Simulation summary

## a 3-atom Sn cluster on bare Si(100), with buckled dimers (p(2×2)), unreacted with the surface
PBEsol results
remark: the same calculation in r2SCAN+rVV10 missed its lab check
energy of the heaped or upright form less the flat-lying form: 1.83 eV

## reaction Al(C2H5)3Cl* + Ti(N(CH3)2)2Cl* → Ti(N(CH3)2)2(C2H5)Cl* + Al(C2H5)2Cl* on Al-terminated γ-TiAl(110)
harmonic transition-state theory on r2SCAN+rVV10//rev-vdW-DF2 results
remark: the same calculation in rev-vdW-DF2 missed its lab check on barriers; DFT didn't follow the whole path; the slab's lower magnetic state isn't used
log10 of the forward rate constant in site⁻¹ s⁻¹ at 200 °C and unit coverages: -0.6
log10 of the forward rate constant in site⁻¹ s⁻¹ at 300 °C and unit coverages: 1.6
log10 of the forward rate constant in site⁻¹ s⁻¹ at 400 °C and unit coverages: 3.3
log10 k$_b$ (s⁻¹ per site, unit coverages) at 300 °C: -0.3

## cleavage of hydrogen from surface-bound SiH$_2$F, with SiHF and H both staying adsorbed, on CoSi$_2$(111) terminated by silicon
harmonic transition-state theory on RPBE//rev-vdW-DF2 results
log10 of the forward rate coefficient in s⁻¹ at 200 °C: 10.9
log10 of the forward rate coefficient in s⁻¹ at 300 °C: 11.1
log10 of the forward rate coefficient in s⁻¹ at 400 °C: 11.3
log10 k$_b$ (s⁻¹ per site, unit coverages) at 300 °C: 7.9

## oxygen interstitial (O_i) in amorphous In-Ga oxide with In:Ga = 1:2, where the defect of charge 0 is a peroxide species, first O coordinated to Ga at 1.95 Å and In at 2.36 Å, second to Ga at 1.91 Å and In at 2.17 Å, E$_F$ at the bottom of the conduction band, with respect to 1/2 O$_2$
HSE06 (relaxed in HSE06) results
remark: a learned potential made the glass; not checked against measurements, and a related check on crystals missed; one site in one model
E^f (q = 0): 1.32 eV

## 180° polarization domain wall on the (010) plane of orthorhombic HfO$_2$ (space group No. 29, Pca2_1), with the tetragonal pattern reversed and the polar layers in register, which is locally Pbca, strained across the polar axis by +3% along a and 0% along b
HSE06 on r2SCAN+rVV10 geometries results
remark: not checked against measurements
calculated band gap (of a single domain, on the supercell's k-mesh): 6.13 eV
calculated band gap (with the walls, on the supercell's k-mesh): 5.99 eV
VBM energy measured from the VBM of a single domain: 0.00 eV
CBM shift with respect to the single domain: -0.14 eV

## gaseous AsH2(tBu), name: (tert-butyl)arsine
ωB97M-V//ωB97X-D3(BJ) results
ΔE$_{relax}$ (cation, neutral geometry → cation geometry): -0.54 eV

## the reaction SiF3CH3* → CH3* + SiF3* on Ni-terminated δ-Ni2Si(100) (axes b < a < c)
optB88-vdW//rev-vdW-DF2 results
remark: not checked against measurements
reaction energy with each species adsorbed separately: -0.10 eV

## amorphous Si3N4 with 4.3 NH2 and 4.3 NH per nm², MoCl5 adsorbed on a full inhibitor layer of acetic acid (bound by AcOH + NH2* → C2H3O2* + NH3; 4.3 per nm²), less one molecule per cell,, 1.16 nm² cell
rev-vdW-DF2//r2SCAN+rVV10 results
remark: not checked against measurements; one patch of a glass that a learned potential made; the slab has a lower form
adsorption energy for molecular (undissociated) adsorption, negative if favorable: -1.14 eV

## a-InGaZnO$_4$ (cooling rate 3 K/ps), O atom (bonded to 1 In and 2 Ga; to 2 In and 1 Ga without the defect; 2.90 Å from the defect) at an O vacancy holding one H (charge +1; as H on metal; the missing O was bonded to 1 Ga and 2 Zn; nearest metals Ga at 1.5 Å, Zn at 2.0 Å, Zn at 2.6 Å, Ga at 2.9 Å and Ga at 2.9 Å)
r2SCAN results
remark: such values missed their lab check; a learned potential made the glass; includes a lasting rearrangement of the glass; the sign means little, as η is near 1
¹⁷O NMR quadrupolar coupling parameter C_Q: -3.99 MHz
quadrupolar asymmetry parameter η$_Q$: 0.94

## a-In-Zn-O (cation ratio In:Zn = 1:1), In atom (bonded to 5 O; 2.10 Å from the defect) at an O vacancy (charge +2; the missing O was bonded to 2 In and 1 Zn; nearest metals In at 2.0 Å, In at 2.1 Å, Zn at 2.8 Å, Zn at 3.3 Å and Zn at 3.5 Å)
r2SCAN results
remark: not checked against measurements; a learned potential made the glass; without the cell's charged background, about 0.2 eV higher per unit of positive charge; with the core hole its sign may differ
In 1s BE shift (initial state only) vs. mean In BE of the defect-free film: 0.03 eV
In 1s binding energy shift in the initial-state approximation, relative to the same atom without the defect: 0.28 eV

## Pca2_1 ZrO$_2$ (100) slab in vacuum (6 cation layers), polar axis c, 1×2 cell, bare, doped with 2 N for O and 1 O vacancy per 51 Å² cell, dopants in the outermost cation layer
r2SCAN+rVV10 results
remark: this method missed its lab check; the doped film is only metastable; the doped film is only metastable with the dopants in the middle
segregation energy relative to the middle of the film (negative if favorable): -0.332 eV per N

## amorphous InGaZnO_x (In/Ga/Zn molar ratio 1/1/2), Zn atom (neighbours O at 1.86, 1.94 and 2.24 Å; H at 1.69 Å; nearest metal Ga at 2.77 Å; 1.69 Å from the defect) at an O vacancy holding one H (charge 0; as H on metal; the missing O was bonded to 1 In and 3 Zn; nearest metals Zn at 1.7 Å, In at 1.9 Å, Zn at 2.1 Å, Zn at 2.6 Å and Zn at 3.5 Å)
LAK on r2SCAN geometries results
remark: not checked against measurements; a learned potential made the glass; it may ionize in a larger cell; the isotropic part lacks core polarization; this form is never the stable one in HSE06
⁶⁷Zn isotropic hyperfine parameter A$_{iso}$: -24.5 MHz
zinc-67 principal hyperfine parameter A of smallest magnitude: -18.5 MHz
⁶⁷Zn HFC tensor principal value of intermediate magnitude: -25.2 MHz
largest-magnitude ⁶⁷Zn A-tensor principal component: -29.8 MHz

## uncovered (110) face of tungsten, F atom (bonded to 2 W of the surface) of reacted NF3 (split into N (on W) and 3 × F (on W)), θ = 0.88 nm⁻²
RPBE ΔSCF on r2SCAN+rVV10 geometries results
remark: not checked against measurements; other products may be lower
F 1s XPS chemical shift referenced to F bonded to N in the free NF$_3$ molecule after addition of the adsorbate-free surface's work function: -5.59 eV

## aqueous-phase H$_3$PO$_4$ attack that cleaves the Hf–O bond of the Hf-silicate model cluster Hf(OH)$_3$-OSi(OH)$_3$, +3 explicit H₂O, c(etchant) = 1 mol/L, metal first coordinates the entering group, alternative to the most favorable path found
ωB97M-V/SMD//B3LYP-D4 results
remark: this method missed its lab check; the metal has fewer neighbors than in many solids, so may react far more easily than its film; the metal may hold too few waters; ωB97M-V's barriers on metals are below measured ones; forms with a further bridge, which can be much lower, were left out
Gibbs free energy barrier at 25 °C (largest rise from the reactants or any preceding minimum): 59.0 kJ mol⁻¹

## non-crystalline In$_2$O$_3$, O atom (bonded to 4 In; 3.69 Å from the defect) at interstitial H (charge -1; as H on metal; nearest metals In at 1.9 Å, In at 1.9 Å, In at 2.7 Å, In at 2.7 Å and In at 3.4 Å)
LAK on r2SCAN geometries results
remark: such values missed their lab check; a learned potential made the glass; usually not the lowest form at this charge; includes a lasting rearrangement of the glass
¹⁷O NMR quadrupolar coupling parameter C_Q: 2.76 MHz

## single Cs atom on defective monolayer h-BN (free-standing, 4-atom vacancy: one N and its three first neighbours), as-landed position, N$_{sheet}$ = 68 with PBC
r2SCAN+rVV10 results
HOMO energy referenced to vacuum at the atom-bearing face: -5.18 eV
E$_{LUMO}$ vs. vacuum level on the side with the atom: -4.74 eV

## supported cluster of 5 tantalum atoms on bare β-Mo$_2$N(001), unreacted with the surface
r2SCAN+rVV10 results
remark: this method missed its lab check; rests on an intact structure that is metastable against reacting with the surface; the slab's magnetism may be an artefact
energy of the heaped or upright form less the flat-lying form: -0.13 eV

## cubic O$_3$Y$_2$ (Ia-3, No. 206), Y-site Sb, Wyckoff site 8a, coordination number 6 with O ligands, mean distance 2.28 Å, each chemical potential equal to the energy per atom of the pure element
HSE06 results
remark: a hybrid suits this metal reservoir poorly; not checked against measurements
formation energy for E$_F$ in the middle of the band gap: 6.50 eV
thermodynamically stable charge state at E$_F$ = E$_{VBM}$ + E$_g$/2: 2 e
energy of formation for net charge +2 with the electron chemical potential at the VBM: 0.84 eV
energy of formation for net charge 0 with the electron chemical potential at the VBM: 7.10 eV
energy of formation for net charge -2 with the electron chemical potential at the VBM: 16.29 eV

## Se atom adsorbed on the surface of a freestanding 1T-ZrSe$_2$ monolayer
HSE06 results
remark: one charge is never the lowest in HSE06 (negative U); such values missed their lab check
(0/-) thermodynamic transition level above the valence band edge: 1.68 eV
(0/-) thermodynamic transition level below the conduction band edge: -0.47 eV
CTL (0/-1) w.r.t. vacuum: -4.50 eV
(-/2-) thermodynamic transition level above the valence band edge: 0.78 eV
(-/2-) thermodynamic transition level below the conduction band edge: 0.43 eV
CTL (-1/-2) w.r.t. vacuum: -5.40 eV

## interstitial H in a stack of monoclinic HfO2(010) between Mo(110) electrodes with 5.6 more O per nm², separation of 1.6 Å from the electrode's top atomic plane facing interface 1, areal concentration 9.4×10¹³ cm⁻²
LAK results
remark: one site in one model; not checked against measurements
defect formation energy for electrons exchanged with the electrode Fermi level, with respect to H$_2$ molecules: -0.48 eV

## amorphous InGaZnO_x (In/Ga/Zn molar ratio 1/3/2), O atom (bonded to 2 Ga and 2 Zn; 3.54 Å from the defect) at an O vacancy holding one H (charge +1; as H on metal; the missing O was bonded to 3 Ga; nearest metals Ga at 1.7 Å, Ga at 1.9 Å, Ga at 2.0 Å, Zn at 3.5 Å and Zn at 3.5 Å)
r2SCAN results
remark: not checked against measurements; a learned potential made the glass; without the cell's charged background, about 0.2 eV higher per unit of positive charge; with the core hole its sign may differ
O 1s BE shift (initial state only) vs. mean O BE of the defect-free film: -0.35 eV
O 1s binding energy shift in the initial-state approximation, relative to the same atom without the defect: -0.03 eV

## the aqueous half-reaction [RuF3(H2O)3]⁺ + e⁻ ⇌ [RuF3(H2O)3]
r2SCAN-D4/SMD//B3LYP-D4 with 12 explicit outer waters results
remark: the method's mean absolute error on like measurements is 0.30 V
standard reduction potential vs. SHE: 0.61 V

## cubic HfN (Fm-3m, No. 225), Al diffusing by the vacancy mechanism, occupying the Hf lattice site, associated with a missing Hf atom
r2SCAN results
remark: not checked against measurements
E$_b$(solute–vacancy), with E$_b$ > 0 for attraction: 0.27 eV

## a-In-Zn-O (cation ratio In:Zn = 5:1), nearest metal to an H on metal at an O vacancy holding one H (charge +1)
r2SCAN results
remark: such values missed their lab check, which had only other elements; a learned potential made the glass
mean absolute ¹¹⁵In NQCC (C_Q) for 4 sites occupied by In: 172 MHz
minimum magnitude of the ¹¹⁵In quadrupolar coupling constant C_Q over 4 In sites: 145 MHz
max abs(C_Q) for ¹¹⁵In over 4 sites where that atom is In: 197 MHz
1σ scatter of absolute ¹¹⁵In C_Q values over 4 sites occupied by In: 26 MHz